Simulation summary

formula & space group & theory & mean distance from the Na site to its 11 nearest neighbours [Å] \\
\hline
monoclinic NaSb2 & C2/m, monoclinic & DFT (r2SCAN) & 3.722 \\